CaNRhSi (P4/nmm) was studied in HSE06 hybrid DFT (remark: doubtful: it includes the strain energy of another functional's geometry), where its E<sub>form</sub> equals -1.2 eV atom⁻¹.
Within TM, Mg substituting for Fe in L12 FePt3 (Pm-3m) (1 in 8) (remark: not the ground state; doubtful: it includes the strain energy of another functional's geometry) is found to have a substitution energy E<sub>sub</sub> of -1.6 eV.
The Si<sub>Ge</sub> defect (3-fold site) in CGe (P-6m2) (1-in-16 replacement) was studied in HISS+SOC, where its calculated largest gap near E<sub>F</sub> equals 1.523 eV and its calculated E<sub>LUMO</sub> − E<sub>HOMO</sub> equals 1.523 eV.
Within r2SCAN meta-GGA, the Ga<sub>Nb</sub> defect in rhombohedral perovskite KNbO<sub>3</sub> (1-in-9 replacement) is found to have a lattice constant a of 5.661 Å, a lattice constant c of 6.926 Å, a doped-site bond distance d<sub>avg</sub>, averaged over the 6 nearest neighbours of 2.005 Å and a per-atom volume change ΔV/V<sub>0</sub> of -1.513 %.
The neutral v<sub>Y</sub> defect (site 2 of 2) in intermetallic Y<sub>3</sub>VPd<sub>12</sub> (P4/mmm) (supercell of 32 atoms) was studied in r2SCAN meta-GGA, where its mean outward NN displacement Δr around the defect equals -0.061 Å and its maximum atomic displacement in the host lattice equals 0.201 Å.
Within MACE-MPA-0 (machine-learned potential), the neutral V<sub>Zr</sub> defect (4-fold site) in Zr<sub>2</sub>TiN<sub>2</sub> (zirconium titanium nitride) (C2/m) (30-site supercell, all Δμ = 0 relative to the elemental phases) is found to have a formation energy E<sub>f</sub> of 3.4 eV.
Within HSE06 hybrid DFT, the neutral V<sub>Bi</sub> defect in intermetallic AuNiBi (F-43m) (24-site supercell, all Δμ = 0 relative to the elemental phases) (remark: doubtful: it includes the strain energy of another functional's geometry) is found to have a formation energy E<sub>f</sub> of 2.6 eV.
The neutral V<sub>Ru</sub> defect (next to 8 Ru and 4 W) in intermetallic W<sub>2</sub>Ru<sub>5</sub>Ir (I4/mmm) (supercell of 32 atoms) was studied in HSE06 hybrid DFT, where its electronic DOS in a window of about ±0.4 eV centered on the Fermi energy equals 0.627 states/eV per atom.